Calculated properties

## Mo (Im-3m), uniaxial deformation normal to the (111) planes, Poisson effect suppressed
DFT (r2SCAN) results
remark: past the first instability in r2SCAN
true stress in tension at 15% strain: 35.1 GPa
true stress in tension at 18% strain: 38.0 GPa
true stress in tension at 21% strain: 40.6 GPa
true stress in tension at 24% strain: 42.7 GPa
true stress in tension at 27% strain: 44.2 GPa
true stress in tension at 30% strain: 45.3 GPa

## zinc blende InP (F-43m), indium vacancy, charge -2, spin 1/2, about C3v symmetry, nucleus: In with 4 P at 2.56 Å, 6.36 Å from the atom with the most spin, mean of 3 alike
PBEsol on HSE06 geometries results
remark: the isotropic part lacks core polarization
A_iso(¹¹⁵In): 6.42 MHz
axial hyperfine parameter b for indium-115 (with A∥ = a + 2b): 3.36 MHz